aluminum orthoborate (space group C2/c, #15) by derived from r2SCAN and from AFQMC on cohesion (with the RPA's size correction) => atomization energy per unit volume calculated with AFQMC 0.814 eV/Å³